DFT results

Formula, Symmetry, Case, Theory, Remark, E_f [eV]
B3N2As, "P3m1, trigonal", "neutral missing B atom (site 3 of 6), 48 atoms per supercell, pure elements as reference", GGA-PBEsol, -, -3.52
Sr2Sc2O5, "C2/m, monoclinic", "neutral native O interstitial, 36 atoms per supercell, pure elements as reference", AM05, doubtful: it includes the strain energy of another functional's geometry, -0.31
Mo3IrPtAl3, "R3, rhombohedral", "neutral Ir on the Al site, 32 atoms per supercell, pure elements as reference", GGA-PBEsol, -, 0.31
Fr2TaSCl5, "I4mm, tetragonal", "neutral native Cl interstitial, 36 atoms per supercell, pure elements as reference", r²SCAN, doubtful, 1.81
Fe5Ge, "P-3m1, trigonal", "neutral Fe on the Ge site, Fe-rich limit, 36-atom supercell", GGA-PBEsol, -, 0.03
KLiPdCl6, "P312, trigonal", "neutral Ar at an interstitial site, 27 atoms per supercell, pure elements as reference", MACE-MPA-0 (machine-learned potential), -, 0.27
Fe7Co, Pmmm, "neutral Fe vacancy (site 4 of 5), 32-atom cell, Co-rich", PET-OMat-S (machine-learned potential), -, 2.22
In8P7As, "Amm2, orthorhombic", "neutral As on the In site (site 1 of 6), 32 atoms per supercell, pure elements as reference", HSE, doubtful: it includes the strain energy of another functional's geometry, 2.39
Ga4Al2As5Sb, "P1, triclinic", "neutral Al on the Ga site (site 2 of 4), 24 atoms per supercell, pure elements as reference", rev-vdW-DF2, doubtful: it includes the strain energy of another functional's geometry, -0.38
La2Ir3PtSn4, "P-4m2, tetragonal", "neutral native Pt interstitial, 30 atoms per supercell, pure elements as reference", MS-PBEl, doubtful: it includes the strain energy of another functional's geometry, 0.40
InGa6As3Sb4, "Imm2, orthorhombic", "neutral missing Ga atom (site 4 of 6), 28 atoms per supercell, pure elements as reference", r²SCAN, -, 3.50
RhPO5, "C2/c, monoclinic", "neutral native P interstitial, 28 atoms per supercell, pure elements as reference", r²SCAN, -, -4.52
Sc3Ir2In3, "P-62m, hexagonal", "neutral missing In atom, 24 atoms per supercell, pure elements as reference", GGA-PBEsol, -, 1.94
Ti4AlSiC2, P-6m2, "neutral C interstitial, 32-atom cell, from the pure elements", GGA-PBEsol, -, 1.16
NbW3S6Se2, "Imm2, orthorhombic", "neutral missing W atom (next to 3 S and 3 Se), 24 atoms per supercell, pure elements as reference", HSE06+D3(BJ), doubtful: it includes the strain energy of another functional's geometry, 5.96
ZrTi4Fe5, "P4/mmm, tetragonal", "neutral missing Zr atom, 40 atoms per supercell, pure elements as reference", GGA-PBEsol, doubtful, 3.08
MgSc4Ir2Cu, "R-3m, rhombohedral", "neutral missing Sc atom (next to 1 Cu, 4 Ir, 3 Mg and 6 Sc), 32 atoms per supercell, pure elements as reference", HSE, doubtful: it includes the strain energy of another functional's geometry, 1.18
YVOSe2, "C2/m, monoclinic", "neutral missing Y atom, 30 atoms per supercell, pure elements as reference", HSE, doubtful: it includes the strain energy of another functional's geometry, 7.57
CaCuAs, "P31m, trigonal", "neutral missing As atom (next to 6 Ca and 3 Cu), 27 atoms per supercell, pure elements as reference", HSE, doubtful: it includes the strain energy of another functional's geometry, 3.91
Ta13Nb3, "Amm2, orthorhombic", "neutral missing Ta atom (site 2 of 7), Nb-rich limit, 32-atom supercell", HSE, doubtful: it includes the strain energy of another functional's geometry, 2.82
IrAsTe, "Pmn21, orthorhombic", "neutral Ir on the Te site, 24 atoms per supercell, pure elements as reference", optB88-vdW, doubtful: it includes the strain energy of another functional's geometry, 2.43
Sc5In3N8, "P2/m, monoclinic", "neutral missing N atom (site 2 of 4), 32 atoms per supercell, pure elements as reference", PET-MAD-S 1.6 (machine-learned potential), -, 2.43
KAsS3, P21, "neutral S-on-As antisite, 30-atom cell, from the pure elements", BLYP+D3(BJ), doubtful: it includes the strain energy of another functional's geometry, 0.66
YHf2Zr3N6, "P-1, triclinic", "neutral missing Zr atom (site 2 of 2), 36 atoms per supercell, pure elements as reference", HSE, doubtful: it includes the strain energy of another functional's geometry, 2.50
Cd5ZnS5Se, "Cm, monoclinic", "neutral Se on the S site (site 4 of 5), 36 atoms per supercell, pure elements as reference", r2SCAN+D4, -, 0.23
Ti2W, "P-3m1, trigonal", "neutral missing Ti atom, Ti-rich limit, 27-atom supercell", r2SCAN+SOC, -, 2.85
MoCo2Al, Fm-3m, "neutral Mo-on-Co antisite, 32-atom cell, from the pure elements", PET-OMat-S (machine-learned potential), -, 0.45
ZnHfN2, "I-42d, tetragonal", "neutral Zn on the Hf site, 32 atoms per supercell, pure elements as reference", r²SCAN, -, 7.16
Mg4GaSn3, "P4/mmm, tetragonal", "neutral missing Sn atom (site 1 of 2), 32 atoms per supercell, pure elements as reference", r2SCAN+SOC, doubtful: it includes the strain energy of another functional's geometry, 0.22
In2Al2N3P, "Pm, monoclinic", "neutral missing P atom, 32 atoms per supercell, pure elements as reference", r²SCAN, -, -0.81
Nb7Mo, "P4/mmm, tetragonal", "neutral Mo on the Nb site (site 1 of 4), Mo-rich limit, 32-atom supercell", PET-MAD-S 1.6 (machine-learned potential), -, -0.18
Ca2RhPt3Sn4, "P-4m2, tetragonal", "neutral missing Sn atom (site 1 of 3), 30 atoms per supercell, pure elements as reference", PET-MAD-S 1.6 (machine-learned potential), -, 1.67